FeRh$_5$ (P4/mmm, tetragonal) by PBEsol+SOC (remark: not the ground state) => density of states within about 0.2 eV of the Fermi level 1.287 states/eV per atom, largest spin moment on one atom 2.416 μB, largest orbital moment on one atom, in size 0.060 μB
UIr3B2 (P6/mmm), +1% uniaxial strain along [0001] by DFT-PBEsol => density of states within about 0.2 eV of the Fermi level 1.156 states/eV per atom, spin polarisation near the Fermi level 75.27 %, largest spin moment on one atom 1.782 μB, energy relative to the unstrained cell 0.790 meV/atom, uniaxial stress, positive in tension 2.201 GPa
Co$_4$Ir$_3$ (Immm, orthorhombic) by LDA (VWN) => density of states within about 0.2 eV of the Fermi level 1.364 states/eV per atom, spin polarisation near the Fermi level -2.50 %, largest spin moment on one atom 0.967 μB
SrAg2Sn3 (P6/mmm) by WC => density of states within about 0.2 eV of the Fermi level 0.360 states/eV per atom
NiCuAl2 (P4/mmm), -1% biaxial strain in the (001) plane by DFT (LDA) => density of states within about 0.2 eV of the Fermi level 0.218 states/eV per atom, mean Fermi velocity 9.171 10⁵ m/s, energy relative to the unstrained cell 1.385 meV/atom, mean in-plane stress, positive in tension -1.722 GPa
Co4Ga (I4/m), -3.6% biaxial strain in the (001) plane by TM => density of states within about 0.2 eV of the Fermi level 1.167 states/eV per atom, spin polarisation near the Fermi level -67.30 %, largest spin moment on one atom 1.442 μB
ε-NNi$_3$, uniaxially strained by +0.5% along [1-100] by DFT-r2SCAN => density of states within about 0.2 eV of the Fermi level 0.569 states/eV per atom, energy relative to the unstrained cell 0.143 meV/atom, uniaxial stress, positive in tension 0.951 GPa
Ir$_3$W (Pm-3m, cubic) by GAM => density of states within about 0.2 eV of the Fermi level 0.725 states/eV per atom, mean Fermi velocity 4.254 10⁵ m/s
IrMnRuTi (P4$_2$/mmc, tetragonal) by MS1 => density of states within about 0.2 eV of the Fermi level 0.381 states/eV per atom, spin polarisation near the Fermi level 68.25 %, largest spin moment on one atom 3.617 μB
BiCu$_2$InSn (C2/m, monoclinic) by r²SCAN+SOC => density of states within about 0.2 eV of the Fermi level 0.355 states/eV per atom
Co$_4$NbPt (F-43m, cubic) by WC => density of states within about 0.2 eV of the Fermi level 1.700 states/eV per atom, spin polarisation near the Fermi level -64.14 %, largest spin moment on one atom 1.161 μB
B2 CoTi (Pm-3m, cubic) by r²SCAN+SOC => density of states within about 0.2 eV of the Fermi level 0.605 states/eV per atom, largest spin moment on one atom 1.363 μB, largest orbital moment on one atom, in size 0.039 μB
Ni4Sn (R-3m), on the lattice of Cu4Sn by DFT-PBEsol => density of states within about 0.2 eV of the Fermi level 1.648 states/eV per atom, spin polarisation near the Fermi level -67.83 %, largest spin moment on one atom 0.706 μB
Cu4NiSn (C2), on the lattice of Cu4AuSn by DFT-HSE06 => density of states within about 0.2 eV of the Fermi level 0.256 states/eV per atom
Ca$_6$Cd$_2$N (Fm-3m, cubic), biaxially strained by -0.5% in the (111) plane by DFT-r2SCAN => density of states within about 0.2 eV of the Fermi level 0.721 states/eV per atom, energy relative to the unstrained cell 0.331 meV/atom, mean in-plane stress, positive in tension -0.373 GPa
Cd$_2$HgS$_2$Se (I4mm, tetragonal) by PBEsol+D3(BJ) => density of states within about 0.2 eV of the Fermi level 0.329 states/eV per atom
Bi2Te3-type In$_2$Te$_3$ (R-3m, rhombohedral), uniaxially strained by +2.25% along [11-20] by HSE06+D3(BJ) => density of states within about 0.2 eV of the Fermi level 0.173 states/eV per atom, energy relative to the unstrained cell 2.864 meV/atom, uniaxial stress, positive in tension 1.371 GPa
AgInSn (F-43m, cubic) by DFT (LDA) => density of states within about 0.2 eV of the Fermi level 0.377 states/eV per atom, mean Fermi velocity 11.77 10⁵ m/s, shear modulus (Hill average) 13.21 GPa, Young's modulus (Hill average) 37.37 GPa, elastic constant C11 90.29 GPa, elastic constant C12 64.35 GPa
Au$_3$SiY$_2$ (Pmm2, orthorhombic), biaxially strained by +0.5% in the (100) plane by vdW-DF-C09 => density of states within about 0.2 eV of the Fermi level 0.463 states/eV per atom
SmMn2Sn2 (I4/mmm) by DFT-r2SCAN (remark: not the ground state) => density of states within about 0.2 eV of the Fermi level 1.281 states/eV per atom, spin polarisation near the Fermi level 71.21 %, largest spin moment on one atom 5.347 μB
Pd6SbTe2 (I4mm) by DFT (LDA) => density of states within about 0.2 eV of the Fermi level 0.565 states/eV per atom
Mn$_4$Mo$_5$Ta (P4/mmm, tetragonal) by DFT (LDA) => density of states within about 0.2 eV of the Fermi level 1.331 states/eV per atom, spin polarisation near the Fermi level 45.84 %, largest spin moment on one atom 1.262 μB
MnPt$_2$Ti (P4/mmm, tetragonal), with the lattice vectors of ZrMnPt$_2$ by PBEsol+SOC (remark: doubtful) => density of states within about 0.2 eV of the Fermi level 0.697 states/eV per atom, largest spin moment on one atom 3.211 μB, largest orbital moment on one atom, in size 0.041 μB
Al$_2$BGaSb$_4$ (Imm2, orthorhombic) by MS2 => density of states within about 0.2 eV of the Fermi level 0.397 states/eV per atom